Computed values

[HSE06@PBE] orthorhombic magnesium germanium nitride(100), t_film = 11.0 Å: conduction band minimum below the vacuum level = 3.10 eV
[r²SCAN+D3(BJ)] AsGaInN(11-20) (space group R3m, rhombohedral), t_film = 7.4 Å (remark: doubtful: it includes the strain energy of another functional's geometry): surface formation energy = 0.11 J/m²
[PBE] Al2CS (space group R3m, rhombohedral): lattice constant a = 3.460 Å, unit-cell edge length c = 18.23 Å, crystallographic density D_x = 2.584 g/cm3, average nearest-neighbor distance ⟨d_NN⟩ = 2.047 Å, minimum atomic pair distance r_min = 1.917 Å
[PBE] Al2As2In3P3(010) (space group Cm, monoclinic), t_film = 8.2 Å: VBM depth below vacuum = 5.18 eV
[PBE] AlN4PSc2Y2(010) (space group Imm2, orthorhombic), t_film = 6.8 Å (remark: doubtful: it includes the strain energy of another functional's geometry): surface formation energy = 1.02 J/m²
[revTPSS] ordered PbS0.8Se0.2(010) (space group Immm, orthorhombic), t_film = 8.9 Å: VBM depth below vacuum = 4.37 eV
[PBE+D3(BJ)] CuO4Sn3 (space group P4mm, tetragonal), neutral vacancy on the O sublattice (V_O) (next to 2 Cu), 32 atoms/cell: maximum displacement of a host atom from its unrelaxed position = 0.182 Å
[PBEsol] cotunnite-type thorium disulfide(001), t_film = 8.6 Å: surface formation energy = 0.66 J/m²